Within r2SCAN+rVV10 with HSE06 band edges, a Sb atom occupying a Se lattice site (Sb_Se) in 2H-tungsten diselenide (under the most favourable growth conditions for the dopant, Δμ_Sb = 0 eV and Δμ_Se = -0.92 eV relative to the elemental phases) (remark: not checked against measurements) is found to have a formation energy in the -1 charge state with the Fermi level at the valence band maximum of 1.71 eV and a defect formation energy E^f for a mid-gap Fermi level of 0.96 eV. The Cl interstitial (Clᵢ) in YAG (YAG) (under the most favourable growth conditions for the dopant, Δμ_Cl = -1.2 eV relative to the elemental phase) was studied in r2SCAN with HSE06 band edges (remark: a lower state may be missing; an unsure finite-size correction; not checked against measurements), where its formation energy in the +3 charge state with the Fermi level at the valence band maximum equals 1.75 eV. Al on Zn's site in Zn2SnO4 in P4122 (on the 4a site with 6 O neighbours at a mean 2.13 Å, in the growth that favours it most, with chemical potentials relative to the elements of -4.29 eV for Al and -0.48 eV for Zn) was studied in r2SCAN with HSE06 band edges (remark: not checked against measurements), where its formation energy in the +1 charge state with the Fermi level at the valence band maximum equals -2.63 eV and its defect formation energy E^f for a mid-gap Fermi level equals -1.00 eV. The B interstitial (Bᵢ) in quartz-type germania (under the most favourable growth conditions for the dopant, Δμ_B = -2.39 eV relative to the elemental phase) was studied in r2SCAN with HSE06 band edges (remark: a lower state may be missing; not converged with the cell's size; the guest may have taken a host atom's site; not checked against measurements), where its formation energy in the +1 charge state with the Fermi level at the valence band maximum equals -1.56 eV and its defect formation energy E^f for a mid-gap Fermi level equals 1.18 eV. The C interstitial (Cᵢ) in rutile magnesium fluoride in No. 136 (under the most favourable growth conditions for the dopant, Δμ_C = 0 eV relative to the elemental phase) was studied in r2SCAN with HSE06 band edges (remark: a lower state may be missing; not checked against measurements), where its formation energy in the +1 charge state with the Fermi level at the valence band maximum equals 4.36 eV, its formation energy in the 0 charge state with the Fermi level at the valence band maximum equals 8.38 eV, its formation energy in the -1 charge state with the Fermi level at the valence band maximum equals 15.47 eV, its formation energy in the -2 charge state with the Fermi level at the valence band maximum equals 24.45 eV and its defect formation energy E^f for a mid-gap Fermi level equals 8.38 eV. Within r2SCAN with HSE06 band edges, a F atom occupying a N lattice site (F_N) in tantalum(V) nitride (Ta₃N₅) in No. 63 (8f position, 3-fold Ta coordination at mean distance 2.01 Å, chemical potentials vs the elements: F -3.83 eV, N -1.02 eV) (remark: not checked against measurements) is found to have a formation energy in the +2 charge state with the Fermi level at the valence band maximum of -3.45 eV and a defect formation energy E^f for a mid-gap Fermi level of -1.18 eV. Within r2SCAN with HSE06 band edges, the Ni interstitial (Niᵢ) in fluorite calcium fluoride (under the most favourable growth conditions for the dopant, Δμ_Ni = 0 eV relative to the elemental phase) (remark: a lower state may be missing; an unsure finite-size correction; not checked against measurements) is found to have a formation energy in the +3 charge state with the Fermi level at the valence band maximum of -6.68 eV and a formation energy in the +2 charge state with the Fermi level at the valence band maximum of -5.99 eV. Within r2SCAN+rVV10 with HSE06 band edges + a hydrogenic model with r2SCAN's band mass, a Si atom occupying a Cd lattice site (Si_Cd) in wurtzite cadmium sulphide (under the most favourable growth conditions for the dopant, Δμ_Si = 0 eV and Δμ_Cd = -0.29 eV relative to the elemental phases) (remark: not checked against measurements) is found to have a formation energy in the +1 charge state with the Fermi level at the valence band maximum of 0.11 eV and a formation energy in the 0 charge state with the Fermi level at the valence band maximum of 2.31 eV. Within r2SCAN with HSE06 band edges, a B atom occupying an Al lattice site (B_Al) in α-aluminum oxide (under the most favourable growth conditions for the dopant, Δμ_B = -0.16 eV and Δμ_Al = -1.77 eV relative to the elemental phases) (remark: not checked against measurements) is found to have a formation energy in the +3 charge state with the Fermi level at the valence band maximum of 0.48 eV, a formation energy in the +2 charge state with the Fermi level at the valence band maximum of 0.93 eV, a formation energy in the 0 charge state with the Fermi level at the valence band maximum of 2.04 eV, a formation energy in the -1 charge state with the Fermi level at the valence band maximum of 9.07 eV, a formation energy in the -2 charge state with the Fermi level at the valence band maximum of 16.23 eV and a defect formation energy E^f for a mid-gap Fermi level of 2.04 eV. The Al interstitial (Alᵢ) in hafnon (hafnium silicate) (under the most favourable growth conditions for the dopant, Δμ_Al = -1.29 eV relative to the elemental phase) was studied in r2SCAN with HSE06 band edges (remark: a lower state may be missing; an unsure finite-size correction; not checked against measurements), where its formation energy in the +3 charge state with the Fermi level at the valence band maximum equals -8.29 eV and its defect formation energy E^f for a mid-gap Fermi level equals 2.58 eV. The F interstitial (Fᵢ) in alpha-tin monoxide in No. 129 (under the most favourable growth conditions for the dopant, Δμ_F = -3.67 eV relative to the elemental phase) was studied in r2SCAN+rVV10 with HSE06 band edges (remark: an unsure finite-size correction; a lower state may be missing; not checked against measurements), where its formation energy in the +1 charge state with the Fermi level at the valence band maximum equals 0.98 eV, its formation energy in the -1 charge state with the Fermi level at the valence band maximum equals 1.34 eV and its defect formation energy E^f for a mid-gap Fermi level equals 1.12 eV. Within r2SCAN with HSE06 band edges, the As interstitial (Asᵢ) in ordered Sc₀.₁₂₅Al₀.₈₇₅N in No. 8 (ordered alloy, at the chemical-potential limit that minimizes the defect formation energy, μ_As = 0 eV referenced to the element) (remark: a lower state may be missing; the guest may have taken a host atom's site; not checked against measurements) is found to have a formation energy in the -3 charge state with the Fermi level at the valence band maximum of 20.45 eV. A Ca atom occupying a Ga lattice site (Ca_Ga) in indium gallium zinc oxide (ZnInGaO₄) in No. 160 (under the most favourable growth conditions for the dopant, Δμ_Ca = -5.47 eV and Δμ_Ga = -3.76 eV relative to the elemental phases) was studied in r2SCAN with HSE06 band edges + a polaron self-interaction correction (remark: not checked against measurements), where its formation energy in the 0 charge state with the Fermi level at the valence band maximum equals 2.32 eV. Within r2SCAN+rVV10 with HSE06 band edges, the Ti interstitial (Tiᵢ) in zinc-blende indium arsenide (under the most favourable growth conditions for the dopant, Δμ_Ti = -1.46 eV relative to the elemental phase) (remark: a lower state may be missing; not checked against measurements) is found to have a formation energy in the +3 charge state with the Fermi level at the valence band maximum of 1.15 eV, a formation energy in the +2 charge state with the Fermi level at the valence band maximum of 1.48 eV and a defect formation energy E^f for a mid-gap Fermi level of 1.79 eV. Within r2SCAN with HSE06 band edges, interstitial Zn in α-Si3N4 in P31c (in the growth that favours it most, with chemical potentials relative to the elements of 0 eV for Zn) (remark: a lower state may be missing; not checked against measurements) is found to have a formation energy in the +2 charge state with the Fermi level at the valence band maximum of -2.33 eV, a formation energy in the +1 charge state with the Fermi level at the valence band maximum of 0.42 eV, a formation energy in the 0 charge state with the Fermi level at the valence band maximum of 3.90 eV, a formation energy in the -1 charge state with the Fermi level at the valence band maximum of 9.50 eV, a formation energy in the -2 charge state with the Fermi level at the valence band maximum of 14.96 eV and a defect formation energy E^f for a mid-gap Fermi level of 3.48 eV. Within r2SCAN with HSE06 band edges, an Au atom occupying a Si lattice site (Au_Si) in zinc-blende Ge₀.₅Si₀.₅ (under the most favourable growth conditions for the dopant, Δμ_Au = -0.02 eV and Δμ_Si = 0 eV relative to the elemental phases) (remark: the defect may not keep this charge in a larger cell; not checked against measurements) is found to have a formation energy in the -2 charge state with the Fermi level at the valence band maximum of 3.72 eV. Within r2SCAN+rVV10 with HSE06 band edges, a S atom occupying a Se lattice site (S_Se) in alpha-arsenic selenide (Wyckoff site 4e with 2 As neighbors at an average distance of 2.41 Å, under the growth conditions most favorable to the defect, Δμ_S = -0.28 eV and Δμ_Se = -0.2 eV relative to the elemental phases) (remark: not checked against measurements) is found to have a formation energy in the +2 charge state with the Fermi level at the valence band maximum of 0.40 eV, a formation energy in the 0 charge state with the Fermi level at the valence band maximum of -0.01 eV, a formation energy in the -2 charge state with the Fermi level at the valence band maximum of 4.36 eV and a defect formation energy E^f for a mid-gap Fermi level of -0.01 eV. Within r2SCAN with HSE06 band edges, interstitial W in InAl7N8 in Cm (an ordered alloy, with chemical potentials relative to the elements of -1.09 eV for W) (remark: a lower state may be missing; not checked against measurements) is found to have a formation energy in the +2 charge state with the Fermi level at the valence band maximum of 4.86 eV, a formation energy in the +1 charge state with the Fermi level at the valence band maximum of 7.82 eV, a formation energy in the 0 charge state with the Fermi level at the valence band maximum of 11.98 eV and a defect formation energy E^f for a mid-gap Fermi level of 9.39 eV. Within r2SCAN+rVV10 with HSE06 band edges, the Ar interstitial (Arᵢ) in tungstenite (tungsten disulfide) in No. 194 (under the most favourable growth conditions for the dopant, Δμ_Ar = 0 eV relative to the elemental phase) (remark: a lower state may be missing; not converged with the cell's size; not checked against measurements) is found to have a formation energy in the 0 charge state with the Fermi level at the valence band maximum of 3.91 eV and a defect formation energy E^f for a mid-gap Fermi level of 3.91 eV. Within r2SCAN with HSE06 band edges + a polaron self-interaction correction, an Y atom occupying a Ti lattice site (Y_Ti) in tetragonal BTO in No. 99 (under the most favourable growth conditions for the dopant, Δμ_Y = -8.18 eV and Δμ_Ti = -8.88 eV relative to the elemental phases) (remark: the perfect host is probably unstable at 0 K; not checked against measurements) is found to have a formation energy in the 0 charge state with the Fermi level at the valence band maximum of 1.55 eV. The W interstitial (Wᵢ) in monoclinic gallium(III) oxide (under the most favourable growth conditions for the dopant, Δμ_W = 0 eV relative to the elemental phase) was studied in r2SCAN with HSE06 band edges (remark: a lower state may be missing; an unsure finite-size correction; not checked against measurements), where its formation energy in the +6 charge state with the Fermi level at the valence band maximum equals -10.30 eV, its formation energy in the +5 charge state with the Fermi level at the valence band maximum equals -8.82 eV, its formation energy in the +4 charge state with the Fermi level at the valence band maximum equals -6.67 eV, its formation energy in the +3 charge state with the Fermi level at the valence band maximum equals -3.97 eV and its defect formation energy E^f for a mid-gap Fermi level equals 1.67 eV. A Pt atom occupying a Zr lattice site (Pt_Zr) in tetragonal zirconium dioxide (under the most favourable growth conditions for the dopant, Δμ_Pt = 0 eV and Δμ_Zr = -8.96 eV relative to the elemental phases) was studied in r2SCAN with HSE06 band edges (remark: not checked against measurements), where its formation energy in the -1 charge state with the Fermi level at the valence band maximum equals 5.48 eV, its formation energy in the -2 charge state with the Fermi level at the valence band maximum equals 8.09 eV, its formation energy in the -3 charge state with the Fermi level at the valence band maximum equals 12.66 eV, its formation energy in the -4 charge state with the Fermi level at the valence band maximum equals 16.36 eV and its defect formation energy E^f for a mid-gap Fermi level equals 1.87 eV. Within r2SCAN with HSE06 band edges, an Er atom occupying an Al lattice site (Er_Al) in zinc-blende aluminum arsenide in No. 216 (under the most favourable growth conditions for the dopant, Δμ_Er = -3.52 eV and Δμ_Al = -1.25 eV relative to the elemental phases) (remark: the guest's 4f shell is frozen; not checked against measurements) is found to have a formation energy in the 0 charge state with the Fermi level at the valence band maximum of 2.05 eV and a defect formation energy E^f for a mid-gap Fermi level of 2.05 eV. Within DFT-HSE06, a Zr atom occupying an Y lattice site (Zr_Y) in rhombohedral yttrium oxyfluoride in No. 166 (chemical potentials referenced to the elemental phases) (remark: a hybrid suits this metal reservoir poorly; not checked against measurements) is found to have a formation energy in the -3 charge state with the Fermi level at the valence band maximum of 21.64 eV.